Computed values

Task: estimate the r2SCAN+rVV10 result for In2AlF5 (C2/c).
Answer: average Bader charge of In 0.88 e, average Bader charge of Al 2.64 e and average Bader charge of F -0.88 e

Q: What does r²SCAN give for CoVTa (Amm2, #38)?
A: The E$_{form}$ is -0.2 eV atom⁻¹.

Q: What does r2SCAN+rVV10 shifted to the HSE06 gap give for ordered CaBr$_{1.5}$Cl$_{0.5}$ (P-3m1, #164)?
A: The absorption threshold for vertical transitions at α = 1 μm⁻¹ is 6.36 eV, the calculated energy difference ΔE (absorption onset minus band gap) is 0.42 eV, the absorption threshold for vertical transitions at α = 10 μm⁻¹ is 6.68 eV, the coefficient of direct absorption for 589 nm light is 0.00 per μm and the ideal solar cell efficiency for a 0.5 μm thick absorber with direct absorption only is 0.0 %.

Q: What does r²SCAN give for MgS$_2$ (Pa-3, #205)?
A: The V$_{zz}$ at the Mg nucleus is 0.192 ×10²¹ V/m², the EFG asymmetry (Mg) is 0.00, the Mg quadrupolar coupling constant C$_Q$ (absolute value) is 0.922 MHz, the highest Mg NQR frequency is 0.277 MHz, the V$_{zz}$ at the S nucleus is 26.2 ×10²¹ V/m² and the EFG asymmetry (S) is 0.00.

Task: estimate the r²SCAN result for SnGaCaSr (Amm2, #38).
Answer: resistivity × MFP, worst axis 194 ×10⁻¹⁶ Ω m²

Q: What does r²SCAN give for Ga$_2$Zn$_6$Au (Immm, #71)?
A: The number of electrons in occupied 5d states per Au atom is 9.8, the centroid of the occupied Au 5d PDOS (E$_F$ = 0) is -5.17 eV, the number of electrons in occupied 3d states per Zn atom is 10, the centroid of the occupied Zn 3d PDOS (E$_F$ = 0) is -7.48 eV, the number of electrons in occupied 4s states per Ga atom is 1.6 and the centroid of the occupied Ga 4s PDOS (E$_F$ = 0) is -6.78 eV.

Task: estimate the r²SCAN result for Co$_3$WTi$_4$ (P4/mmm, #123).
Answer: unscreened Drude plasma frequency ħω_p 4.16 eV, minimum Drude plasma frequency over polarization directions 3.16 eV, ħω of the lowest plasmon 14.91 eV, fraction of incident sunlight absorbed by an opaque specimen 43 %, visible light transmittance of a 10 nm film 19 % and spectral extent of optical hyperbolicity 0.00 eV

Q: What does r²SCAN give for In$_2$Ca$_3$Ge$_4$ (C2/m, #12)?
A: The unscreened Drude plasma frequency ħω_p is 1.60 eV, the minimum Drude plasma frequency over polarization directions is 0.70 eV, the ħω of the lowest plasmon is 13.21 eV, the fraction of incident sunlight absorbed by an opaque specimen is 48 %, the visible light transmittance of a 10 nm film is 20 % and the spectral extent of optical hyperbolicity is 0.00 eV.

Task: estimate the HSE06 result for C$_8$H$_{40}$N$_4$O$_{16}$P$_4$ (P2$_1$/c, #14).
Answer: calculated band gap 7.8 eV

Q: What does r²SCAN give for Ni$_3$Fe$_5$Y$_2$B$_2$ (P6mm, #183)?
A: The N_4d(E$_F$) of Y in states/(eV·Y atom) is 0.32, the N_3d(E$_F$) of Fe in states/(eV·Fe atom) is 0.35, the N_3d(E$_F$) of Ni in states/(eV·Ni atom) is 0.34 and the N_2p(E$_F$) of B in states/(eV·B atom) is 0.19.

Task: estimate the r²SCAN result for Li$_5$NAt$_2$ (Immm, #71).
Answer: pressure derivative of the band gap 89.7 meV/GPa, calculated volume deformation potential of the band gap a$_V$ -2.01 eV, calculated hydrostatic deformation potential of the lowest direct gap (dE/d ln V) -2.69 eV and K 22.4 GPa

Q: What does r²SCAN give for CdNO4H (P21/c)?
A: The average electron effective mass is 1.60 m0.

Q: What does r²SCAN give for Zn$_4$IrY$_5$ (P4/mmm, #123)?
A: The ε″ (interband, 3 eV) is 12 and the ε″ (interband, 5 eV) is 7.4.

Task: estimate the r²SCAN result for NaAuI$_4$O$_{12}$ (P2$_1$/c, #14).
Answer: ⟨V$_{Bader}$⟩(Na) 8.5 Å^3, ⟨V$_{Bader}$⟩(Au) 18.1 Å^3, ⟨V$_{Bader}$⟩(I) 16.6 Å^3 and ⟨V$_{Bader}$⟩(O) 15.1 Å^3

Q: What does r²SCAN give for Mg$_2$SrN$_2$ (P-3m1, #164)?
A: The K$_0$ is 102 GPa.

Q: What does r2SCAN shifted to the HSE06 gap give for Li2CuBr3 (Imm2)?
A: The refractive index at 589 nm for light polarized along a is 1.81, the refractive index for 589 nm light polarised parallel to the b-axis is 1.79 and the refractive index n$_c$ at 589 nm is 1.79.